amorphous In-Ga-Zn oxide (In:Ga:Zn = 1:3:6), O atom (bonded to 2 Ga and 1 Zn; 3.37 Å from the defect) at an O vacancy (charge 0; the missing O was bonded to 2 Ga and 1 Zn; nearest metals Ga at 1.0 Å, Ga at 2.0 Å, Zn at 2.4 Å, Zn at 3.1 Å and Zn at 3.6 Å)
functional: DFT (r2SCAN)
remark: such values missed their lab check; a learned potential made the glass
quadrupole coupling C_Q of ¹⁷O: 3.79 MHz
field-gradient asymmetry η: 0.31

vacuum-separated Hf0.5Zr0.5O2 (010) slab containing 6 cation planes and constructed from the non-centrosymmetric orthorhombic structure (space group Pca2_1), polar axis c, Hf and Zr in alternate planes, 2×1 cell, bare, doped with 2 Y for Hf and 1 O vacancy per 53 Å² cell, dopants in the second cation layer
functional: one-shot HSE06 on r2SCAN+rVV10 orbitals and geometries
remark: the same calculation in r2SCAN+rVV10 missed its lab check; includes a move of the O vacancy to the surface; includes a rearrangement of a face with the dopants in the middle
segregation energy from the film's middle (negative if favorable): 0.069 eV per Y

β-Si3N4, complex of P on the Si site and Mg on the Si site, charge 0, spin 1/2, about C1 symmetry, nucleus: N with 1 P at 1.69 Å and 2 Si at 1.78 Å, 2.9 Å from the atom with the most spin
functional: r2SCAN on HSE06 geometries
quadrupole coupling eQVzz/h of ¹⁴N: -2.63 MHz
net spin on the atom (in its Voronoi cell): 0.045 electrons

Ni(dmap)2 adsorbed on Ni/Si-terminated NiSi(111) precovered with 2.6 N(CH3)2 per nm², 1.54 nm² cell, dmap: 1-dimethylamino-2-propoxide
functional: RPBE//rev-vdW-DF2
remark: the same calculation in rev-vdW-DF2 missed its lab check on clean surfaces; the layer rearranges into a higher form than its reference, and a lower one may exist; an adsorbed state may be short-lived
change in adsorption energy from the clean surface (positive if weaker): 3.20 eV

non-crystalline In–Ga–Zn oxide with [In]:[Ga]:[Zn] = 2:3:1, In atom (bonded to 6 O at 2.08 to 2.28 Å), defect-free, quenched sample 4
functional: LAK on r2SCAN geometries
remark: such values missed their lab check, which had only other elements; a learned potential made the glass
quadrupole coupling C_Q of ¹¹⁵In: 211 MHz

one He atom on free-standing monolayer 1H-MoS2 with a vacancy of one Mo and three of its S neighbours (cut from the upper face)
functional: HSE06-D3(BJ) on r2SCAN+rVV10 geometries
remark: r2SCAN+rVV10 missed its lab check on the few such cases measured; the defect has reconstructed, with an atom moved to another site
adsorption energy (in its physisorption well on the upper side, negative if bound): -0.042 eV

non-crystalline In–Ga–Zn oxide with [In]:[Ga]:[Zn] = 10:1:1, O atom (bonded to 3 In at 2.09 to 2.12 Å), defect-free, quenched sample 6
functional: LAK on r2SCAN geometries
remark: such values missed their lab check; a learned potential made the glass
quadrupole coupling C_Q of ¹⁷O: 4.49 MHz

interstitial fluorine in the subsurface region of stepped Ir(211), the most weakly bound atom of an adsorbed layer of 9.6 F atoms/nm² (7 per cell), with the others left on the surface, most stable site 2.15 to 4.3 Å deep
functional: rev-vdW-DF2
vibrational frequency of F in the fixed host (lowest of three modes): 407 cm⁻¹
vibrational frequency of F in the fixed host (middle of three modes): 425 cm⁻¹
vibrational frequency of F in the fixed host (highest of three modes): 454 cm⁻¹

In0.5Ga0.5As(110) slab, initially bare, with Cl surface coverage of 5.5 atoms per square nanometre, removal of one surface atom as InCl(g), 1.46 nm² cell
functional: r2SCAN+rVV10
remark: not checked against measurements; a rebuilt layer, which a real surface needn't reach; an upper bound; the alloy is an ordered stand-in
removal energy (at the easiest site found, with any ligands taken from the surface): 2.28 eV

amorphous In-Ga oxide (In:Ga = 1:5), O atom (neighbours Ga at 1.87 Å (which has 5 O), Ga at 1.89 Å (4 O), In at 2.26 Å (6 O); 4.05 Å from the defect) at an O vacancy holding one H (charge 0; as H on metal; the missing O was bonded to 1 In and 2 Ga; nearest metals Ga at 1.9 Å, In at 2.2 Å, Ga at 2.3 Å, Ga at 3.1 Å and Ga at 3.5 Å)
functional: LAK on r2SCAN geometries
remark: not checked against measurements; a learned potential made the glass; this form is never the stable one in HSE06
isotropic ¹⁷O hyperfine coupling: -56.8 MHz
principal ¹⁷O hyperfine value (smallest in size): -46.8 MHz
principal ¹⁷O hyperfine value (middle in size): -47.2 MHz
principal ¹⁷O hyperfine value (largest in size): -76.4 MHz

amorphous InGaZnO4 surface with 6.9 OH groups per nm², band of the Ga-O stretch of OH bonded to Ga (the higher in wavenumber of 2 such; one mode per cell) at the reacting site before the step O-H* + O-AlMe2* → (O)2AlMe* + CH4 (earlier: AlMe3 monomer binds at O-H and loses Me as CH4), 1.2 nm² cell
functional: rev-vdW-DF2
remark: not checked against measurements; one small patch, and a learned potential made the glass
infrared intensity (per cell, field normal to the surface): 11 km/mol

Al(CH3CH(CH2)CH3)Br2/Al-terminated D0₂₃-ZrAl3(110)
functional: r2SCAN+rVV10//rev-vdW-DF2
remark: the same calculation in rev-vdW-DF2 missed its lab check on binding energies
harmonic free energy of adsorption at 10 Pa (200 °C): -0.86 eV
harmonic free energy of adsorption at 10 Pa (300 °C): -0.58 eV
harmonic free energy of adsorption at 10 Pa (400 °C): -0.30 eV

an Al vacancy near the interface of Si3N4 on the polar faces of Al0.25Ga0.75N, 5.8 Å into the Al0.25Ga0.75N from interface 1, the metal face, (0001), of Al0.25Ga0.75N against Si3N4, at a site bonded to 4 N
functional: hybrid DFT (HSE06)
remark: one site in one model; this method missed its lab check
effective correlation energy U (charge -1): 0.08 eV

tetragonal TiAl in P4/mmm, tetragonal, L10 structure, in tension along [100], other stresses relaxed
functional: DFT (r2SCAN)
remark: run without spin, though a magnetic state lies lower at the highest stress
volume change (at 1% tensile strain): 0.4 %
volume change (at 2.5% tensile strain): 1.0 %
volume change (at 5% tensile strain): 2.0 %
volume change (at 7.5% tensile strain): 3.1 %
volume change (at 10% tensile strain): 4.1 %
volume change (at 12.5% tensile strain): 5.2 %

wurtzite AlN in P63mc, Ga on Al's site next to a vacancy of N, charge +2, spin 1/2, about Cs symmetry, nucleus: Ga with 3 N at 1.89 to 1.90 Å, part of the defect and with the most spin
functional: hybrid DFT (HSE06)
remark: the isotropic part lacks core polarization
isotropic ⁶⁹Ga hyperfine coupling a: 156 MHz
axial ⁶⁹Ga hyperfine coupling b (A∥ = a + 2b): 40.1 MHz

cubic InAs in F-43m, cubic, in shear on (110) along [1-10], other stresses relaxed
functional: RPBE
remark: not checked against measurements; another distortion may set in much earlier
engineering shear strain at the peak stress: 38.5 %

SiHCl2 adsorbed on Co/Si-terminated CoSi(100) precovered with 0.6 iPr-dad per nm², 1.56 nm² cell, iPr-dad: 1,4-diisopropyl-1,4-diazabutadiene
functional: rev-vdW-DF2
remark: this method missed its lab check on clean surfaces
formation energy (against HCl(g), SiH4(g) and H2(g)): -3.25 eV

gas-phase ligand-exchange reaction HfI4 + TiCl4 → HfClI3 + TiCl3I
functional: ωB97M-V//ωB97X-D3(BJ)
remark: not checked against measurements; a lower saddle may exist
transition-state enthalpy at 298 K (relative to the separated reactants, singlet path, step 1 of 2): -11.9 kJ/mol

3C-SiC in F-43m, cubic, Cu on the C site, charge +2, 1 unpaired electron, no free-carrier scattering, 1e20 defects/cm³
functional: r2SCAN + T-matrix and Boltzmann transport
remark: this method missed its lab check on dopants that give free carriers; the defect's scattering is probably a little low; leaves out scattering by the defect's spin or reorientation; rough, as its electronic state depends on the k-points
mean phonon-defect scattering rate (2 THz): 6.7 ns⁻¹
mean phonon-defect scattering rate (3 THz): 240 ns⁻¹
mean phonon-defect scattering rate (4 THz): 270 ns⁻¹
mean phonon-defect scattering rate (6 THz): 190 ns⁻¹
mean phonon-defect scattering rate (8 THz): 170 ns⁻¹
mean phonon-defect scattering rate (12 THz): 150 ns⁻¹

breaking of the Si-O bond in Si(OH)F2-OH with H2F3⁻ as the aqueous etching species, 3 further explicit waters, etchant at 1 mol/L, an alternative to the lowest path found, associative path
functional: ωB97M-V/C-PCM//B3LYP-D4
remark: this method missed its lab check
Gibbs energy barrier at 25 °C (largest rise from the reactants or any minimum reached first): 35.5 kJ/mol

the aqueous cleavage of the Ge-O bond of GeF3-OSi(OH)3 (a cluster model of a silicate of Ge) by water, 3 further explicit waters, in pure water, an alternative to the lowest path found, associative path
functional: r2SCAN-D4/SMD//B3LYP-D4
remark: this method missed its lab check
Gibbs energy barrier at 25 °C (largest rise from the reactants or any minimum reached first): 48.6 kJ/mol

Ge(111), with one H on each top Ge atom, etch step (*Ge)3Ge(NH2) + H2O(g) → (*Ge)2Ge(NH2)(OH) + *GeH (H2O breaking the Ge-Ge back bond), 1.25 nm² cell
functional: r2SCAN+rVV10
remark: its k-points omit Γ, so the gap may be too wide
calculated gap of the thin slab with its surface states (before the step): 1.48 eV
calculated gap of the thin slab with its surface states (at the transition state): 1.42 eV
calculated gap of the thin slab with its surface states (with the products adsorbed): 1.55 eV

2H-WSe2 (P63/mmc) with Os on 4.17% of the W sites (6.7×10²⁰ cm⁻³), bulk layered crystal, periodic array of neutral dopants, at the undoped r2SCAN+rVV10 lattice, site symmetry mm2, no spin-orbit coupling
functional: r2SCAN on r2SCAN+rVV10 geometries
remark: not checked against measurements; one dopant per cell can't show mixed charge states
number of free carriers per dopant in the host's bands: 0.00

clean α-Al2O3(0001) surface, band of the Hf-Cl stretch of Cl bonded to Hf (mixed with the motion of the slab's own bonds; 2 modes per cell) at the reacting site before the step HfCl3* → HfCl2* + Cl* (earlier: HfCl4 dissociates at its bond to Cl), 1.4 nm² cell
functional: DFT (PBEsol)
remark: not checked against measurements; other bonds also changed, which the equation doesn't show; less sure, as it couples to atoms that were held; rough, from few k-points
infrared intensity (per cell, summed over both in-plane directions): 69 km/mol